Simulation summary

RPBE//rev-vdW-DF2 gives *TiBr2 → *TiBr + *Br on C54-TiSi2(111) (Si-terminated) a reaction barrier measured from the adsorbed reactant of 0.28 eV.

LAK with a full core hole on r²SCAN geometries predicts that an O atom (neighbours Ga at 1.83 Å (which has 4 O), Zn at 1.98 Å (4 O), In at 2.18 Å (3 O); 3.72 Å from the defect) at an O vacancy (charge 0; the missing O was bonded to 3 In; nearest metals In at 1.9 Å, In at 2.0 Å, In at 3.0 Å, Zn at 3.3 Å and In at 3.6 Å) in low-density a-InGaZnO4 model with ρ = 4.75 g·cm⁻³ (broadened by 1 eV, energy scale aligned to the experimental peak of ZnO) (remark: such values missed their lab check; a learned potential made the glass) has a photon energy at which the O K-edge absorption cross section first reaches 0.25 Mb of 531.27 eV, a spectral centroid Ec of the oxygen K-edge absorption in the range 528 to 548 eV of 538.27 eV, an energy of the 1st of 2 peaks in the oxygen K-edge X-ray absorption spectrum of 533.8 eV and a position of the 2nd of 2 oxygen K-edge absorption peaks of 542.6 eV.

HSE06 on r²SCAN+rVV10 geometries predicts that V_N at a (10-10) 180° domain wall in wurtzite GaN (IDB*-type inversion domain wall (zigzag), defect in the +3 charge state, areal defect density 1/99 Å⁻², flat-wall migration) (remark: not checked against measurements) has an intrinsic domain-wall motion barrier (no defect) for the same wall area of 3.425 eV.

ωB97X-D3(BJ) gives gaseous Ti(OEt)3 (name: triethoxotitanium) a Ti(center)–O(ligand) distance of 1.801 Å, a smallest angle subtended at titanium by two bonded oxygen atoms of 119 deg and a ∠(O–Ti–O)_max of 121 deg.

LAK on r²SCAN geometries predicts that a Zn atom (neighbours O at 1.86, 1.94 and 2.24 Å; H at 1.69 Å; nearest metal Ga at 2.77 Å; 1.69 Å from the defect) at an O vacancy holding one H (charge 0; as H on metal; the missing O was bonded to 1 In and 3 Zn; nearest metals Zn at 1.7 Å, In at 1.9 Å, Zn at 2.1 Å, Zn at 2.6 Å and Zn at 3.5 Å) in amorphous In-Ga-Zn oxide (In:Ga:Zn = 1:1:2) (remark: a learned potential made the glass; it may ionize in a larger cell; this form is never the stable one in HSE06) has a l = 0 component of the spin population in the atom's PAW augmentation sphere of -0.006 electrons, a p component of the local spin magnetization in the PAW sphere of 0.002 electrons and an on-site d spin population (PAW sphere) of 0.021 electrons.

scalar-relativistic Hartree-Fock gives an isolated N⁰–Cs⁰ atom pair (lowest-energy electronic solution found, vs. two non-interacting atoms) (remark: not checked against measurements) a potential energy of interaction with the atoms 1.1 Å apart of 46.54 eV, a potential energy of interaction with the atoms 1.2 Å apart of 29.20 eV, a potential energy of interaction with the atoms 1.3 Å apart of 18.66 eV, a potential energy of interaction with the atoms 1.4 Å apart of 12.36 eV, a potential energy of interaction with the atoms 1.5 Å apart of 8.650 eV and a potential energy of interaction with the atoms 1.6 Å apart of 6.454 eV.

PBE0-D3(BJ)//ωB97X-D3(BJ) gives the gas-phase dissociative electron attachment e⁻ + PhPO3H2 → C6H6O2P⁻ (SMILES O=[P](O)c1ccccc1) + OH (parent molecule: phenylphosphonic acid) (remark: not checked against measurements) a 0 K thermochemical threshold energy of 2.92 eV.

ωB97X-D3(BJ) predicts that gaseous Zn(nPr)⁻ (singlet, anion of: propylzinc) has an E_ZPE of 2.463 eV.

RPBE predicts that a single tantalum atom on the ruthenium (0001) surface covered by a full monolayer of hydrogen at fcc hollow sites (remark: the same calculation in r2SCAN+rVV10 missed its lab check on barriers; the adatom is metastable, as it's lower once it enters or rearranges the surface; it may sink or react before it hops) has an adatom migration barrier for hopping in the most favorable direction of 0.632 eV.

r²SCAN+rVV10 predicts that ethanethiol adsorbed on amorphous HfO2 with 6.7×10¹⁴ OH/cm² (simulation cell cross-section 1.19 nm²) (remark: one patch of a glass that a learned potential made) has a Δμz of the cell on adsorption, with z along the outward normal and positive meaning positive end outward of 0.06 e Å, a zero-point energy correction to the adsorption energy of 0.05 eV and a harmonic adsorption entropy at 250 °C and 1 bar of -165 J/(mol K).

DD-RSH-CAM predicts that N on the O site in zinc(II) oxide (remark: this method missed its lab check on levels) has a ZPL energy for hole capture by the -1 charge state of 2.52 eV, a Franck–Condon shift for hole capture at charge -1 of 0.78 eV, an average phonon energy for hole capture in charge state -1 of 55 meV, a lower-bound estimate of the Huang–Rhys parameter S for hole trapping in charge state -1 of 14.2, a classical barrier ΔEb for non-radiative hole capture in the -1 charge state of 0.98 eV and a luminescence band maximum for radiative capture of a hole by the defect with charge -1 of 1.74 eV.

B2GP-PLYP-D3(BJ)//ωB97X-D3(BJ) predicts that I-atom loss on electron ionization of gaseous ReI2 (products: ReI⁺ + I + 2 e⁻) (remark: not checked against measurements) has a 0 K thermochemical threshold energy of 10.92 eV.